SnPt₃Se₈ (No. 164), neutral missing Pt atom (site 2 of 2), 36-atom cell / optB88-vdW / mean density of states in a window of roughly ±0.4 eV centred on EF 0.336 states/eV per atom
(110) MgSc₃In surface (No. 63), 9.1 Å film / BEEF-vdW / mean density of states in a window of roughly ±0.2 eV centred on EF 1.559 states/eV per atom
HfSSe (P21/m) / HSEsol / calculated lowest direct band-gap energy E_dir 1.420 eV / median photon energy hν for optical transitions 4.902 eV
Ti₂Cu₃Al (No. 65) / DFT-r2SCAN / V/N 13.9 Å³ per atom
TaTi₂Sn₂Se₁₀ (No. 156), neutral missing Ti atom (site 1 of 2), 45-atom cell / rVV10 / mean density of states in a window of roughly ±0.4 eV centred on EF 0.337 states/eV per atom
Cd₅STeSe₃ (No. 6) / DFT (LDA) (remark: doubtful: it includes the strain energy of another functional's geometry) / Cd₅STe₄–Cd₅SSe₄ mixing energy (Cm endmembers as reference) 6.406 meV/atom
(100) SrAuCuSi₂ surface (No. 119), 6.4 Å film / DFT-HSE06 (remark: doubtful: it includes the strain energy of another functional's geometry) / specific surface energy 1.04 J/m²
K₄InCl₅ (No. 87) / SCAN+rVV10 (remark: doubtful) / mh* (harmonic average over directions) 0.926 mₑ
Ga6NSbP2As2 (Pm) / DFT-r2SCAN / V/N 20.7 Å³ per atom
Y2ZrN3 (P-3m1), (10-10) surface, 8.7 Å film / vdW-DF3-opt2 / workfunction 3.58 eV
(100) SnO₂ surface (No. 62), 9.2 Å film / HISS / electron affinity (EA) 5.99 eV; vs experiment: SnO2 (P42/mnm): electron affinity = 4.8 eV
(11-20) PdNiCuIn₂ surface (No. 156), 8.6 Å film / TM (remark: doubtful: it includes the strain energy of another functional's geometry) / specific surface energy 1.35 J/m²
Pt5Se8Te2 (P-1), Sb substituting for Se (site 1 of 4), 1 in 16 / DFT-r2SCAN (remark: doubtful: it includes the strain energy of another functional's geometry) / substitution energy 0.08 eV
Cu₂VS₄, As substituting for S in a sheet, 1 in 16 / DFT-r2SCAN / mean density of states in a window of roughly ±0.4 eV centred on EF 0.350 states/eV per atom
(100) SnGe₅ surface (No. 36), 12.3 Å film, hydrogen-capped / DFT-HSE06 / calculated lowest direct band-gap energy E_dir 1.511 eV
Ca₂Rh₆B (No. 225), neutral Rh-on-Ca antisite defect, 36-atom cell, from the pure elements / DFT-PBEsol / formation enthalpy 0.82 eV
(10-10) LiSbF₆ surface (No. 148), 4.5 Å film / DFT-r2SCAN / electron affinity (EA) 6.38 eV
Sn₂InSbTe₅ (No. 4) / r2SCAN+rVV10 / a-axis lattice constant 4.324 angstrom / b-axis length 14.17 angstrom / cell length c 9.972 angstrom / theoretical density 6.174 g cm⁻³ / avg. NN distance rNN 2.891 angstrom / β (conventional cell) 101.7 deg
La₄InCl₅ (No. 2), Se substituting for Cl (site 2 of 3), 1 in 20 / DFT (LDA) (remark: doubtful: it includes the strain energy of another functional's geometry) / substitution energy 0.41 eV
Mg2Nb2O7 (P-1), neutral O vacancy (site 5 of 7), 44-atom cell / DD-RSH-CAM / calculated largest Eg near the Fermi energy 3.376 eV / calculated HOMO-LUMO energy gap ΔEHL 3.258 eV
Li₃ClI₂ (No. 44), neutral missing Cl atom, 30-atom cell, from the pure elements / DFT-HSE06 / formation enthalpy 4.78 eV
famatinite-type Cu₃AsSe₄, B substituting for Cu (site 1 of 2), 1 in 12 / BEEF-vdW / mean density of states in a window of roughly ±0.4 eV centred on EF 0.436 states/eV per atom
tetragonal Ag₂CdI₄ (No. 121), neutral missing I atom, 35-atom cell / DFT (LDA) / calculated largest Eg near the Fermi energy 1.201 eV / calculated HOMO-LUMO energy gap ΔEHL 0.000 eV
Tl₅BiTe₄, slab model of the (110) surface, about 9 Å thick (on the ordered crystal's own axes), with In for the outermost Tl / HSE12s / calculated lowest direct band-gap energy E_dir 1.099 eV